First-principles data

cubic Nb (Im3̄m), isolated [100] nanowire with a diameter of 0.46 nm, made, 3 atoms per repeat | DFT-r2SCAN | share of the bulk's bonds lost in the ideal cut (bonds of up to 3.45 Å): 62 % | share of undercoordinated atoms in the ideal cut: 100 %
orthorhombic HfSi₂ (Cmcm), isolated [001] nanowire with a diameter of 1.54 nm, made, 42 atoms per repeat, as Hf14Si28 | DFT-r2SCAN | share of the bulk's bonds lost in the ideal cut (bonds of up to 3.23 Å): 15 % | share of undercoordinated atoms in the ideal cut: 55 %
Pt2Al3 (P-3m1), free-standing 0.44 nm diameter [10-10] nanowire, 7 atoms per repeat, as Al4Pt3 | DFT-r2SCAN | share of the bulk's bonds lost in the ideal cut (bonds of up to 3.09 Å): 57 % | share of undercoordinated atoms in the ideal cut: 100 %
ZrN (Fm-3m), free-standing 0.45 nm diameter [100] nanowire, 6 atoms per repeat, as Zr3N3 | DFT-r2SCAN | share of the bulk's bonds lost in the ideal cut (bonds of up to 2.75 Å): 44 % | share of undercoordinated atoms in the ideal cut: 100 %